crystal & theory & remark & result \\
\hline
amorphous Si-H-C-O (30 at.% H, 19 at.% C and 7 at.% O, balance Si, ρ = 2.209 g/cm³) & r2SCAN+rVV10 & a learned potential made the glass & Young modulus 100 GPa; average coordination number 3.83; mean bond length ⟨d⟩ 1.997 Å; formation energy -0.203 eV per atom; pressure (−Tr(σ)/3) 0.31 GPa \\
amorphous Si92H8 at 2.207 g/cm³ & r2SCAN+rVV10 & a learned potential made the glass & Young modulus 106 GPa; mean bond length ⟨d⟩ 2.362 Å; formation energy 0.241 eV per atom; pressure (−Tr(σ)/3) -0.63 GPa \\
amorphous C:H (12 at.% H, ρ = 3.036 g/cm³) & r2SCAN+rVV10 & a learned potential made the glass & Young modulus 682 GPa; average coordination number 3.71; mean bond length ⟨d⟩ 1.513 Å; formation energy 0.509 eV per atom; pressure (−Tr(σ)/3) 18 GPa \\
amorphous C49Si40N11 at 2.345 g/cm³ & r2SCAN+rVV10 & a learned potential made the glass & Young modulus 180 GPa; mean bond length ⟨d⟩ 1.824 Å; formation energy 0.232 eV per atom; pressure (−Tr(σ)/3) -5.7 GPa \\
amorphous B$_{0.542}$C$_{0.458}$:H (17 at.% H, ρ = 2.262 g/cm³) & r2SCAN+rVV10 & a learned potential made the glass & Young modulus 263 GPa; average coordination number 4.31; mean bond length ⟨d⟩ 1.647 Å; formation energy 0.279 eV per atom; pressure (−Tr(σ)/3) 3.0 GPa \\
amorphous SiC$_9$ (ρ = 2.252 g/cm³) & r2SCAN+rVV10 & a learned potential made the glass & Young modulus 232 GPa; average coordination number 3.16; mean bond length ⟨d⟩ 1.550 Å; formation energy 0.563 eV per atom; pressure (−Tr(σ)/3) -2.4 GPa \\
amorphous SiC$_{0.695}$ (ρ = 2.474 g/cm³) & r2SCAN+rVV10 & a learned potential made the glass & Young modulus 184 GPa; mean bond length ⟨d⟩ 2.014 Å; formation energy 0.283 eV per atom; pressure (−Tr(σ)/3) -7.3 GPa \\
amorphous SiB$_{1.652}$N$_{1.696}$ (ρ = 2.682 g/cm³) & r2SCAN+rVV10 & a learned potential made the glass & Young modulus 231 GPa; mean bond length ⟨d⟩ 1.709 Å; formation energy -0.591 eV per atom; pressure (−Tr(σ)/3) 4.7 GPa \\
amorphous SiB$_{0.484}$C$_{0.129}$ (ρ = 2.505 g/cm³) & r2SCAN+rVV10 & a learned potential made the glass & Young modulus 158 GPa; mean bond length ⟨d⟩ 2.104 Å; formation energy 0.343 eV per atom; pressure (−Tr(σ)/3) -0.98 GPa \\
amorphous SiN$_{1.222}$ (ρ = 2.413 g/cm³) & r2SCAN+rVV10 & a learned potential made the glass & Young modulus 174 GPa; mean bond length ⟨d⟩ 1.782 Å; formation energy -0.921 eV per atom; pressure (−Tr(σ)/3) -6.1 GPa \\
amorphous Si$_2$C$_3$ (ρ = 2.360 g/cm³) & r2SCAN+rVV10 & a learned potential made the glass & Young modulus 203 GPa; mean bond length ⟨d⟩ 1.845 Å; formation energy 0.434 eV per atom; pressure (−Tr(σ)/3) -6.3 GPa \\
amorphous Si$_{0.738}$C$_{0.263}$:H (20 at.% H, ρ = 2.322 g/cm³) & r2SCAN+rVV10 & a learned potential made the glass & Young modulus 126 GPa; mean bond length ⟨d⟩ 2.115 Å; formation energy 0.194 eV per atom; pressure (−Tr(σ)/3) -0.11 GPa \\
amorphous Si:H (26 at.% H, ρ = 2.272 g/cm³) & r2SCAN+rVV10 & a learned potential made the glass & Young modulus 96.9 GPa; average coordination number 4.02; mean bond length ⟨d⟩ 2.321 Å; formation energy 0.233 eV per atom; pressure (−Tr(σ)/3) 5.2 GPa \\
amorphous Si$_{0.865}$N$_{0.135}$:H (48 at.% H, ρ = 2.091 g/cm³) & r2SCAN+rVV10 & a learned potential made the glass & Young modulus 74.0 GPa; mean bond length ⟨d⟩ 2.171 Å; formation energy 0.0318 eV per atom; pressure (−Tr(σ)/3) 7.5 GPa \\
amorphous C32Si31B20H17 at 1.775 g/cm³ & r2SCAN+rVV10 & a learned potential made the glass & Young modulus 87.5 GPa; mean bond length ⟨d⟩ 1.861 Å; formation energy 0.240 eV per atom; pressure (−Tr(σ)/3) -3.0 GPa \\
amorphous SiC$_{2.065}$N$_{0.161}$ (ρ = 2.458 g/cm³) & r2SCAN+rVV10 & a learned potential made the glass & Young modulus 211 GPa; average coordination number 3.45; mean bond length ⟨d⟩ 1.752 Å; formation energy 0.360 eV per atom; pressure (−Tr(σ)/3) -3.7 GPa \\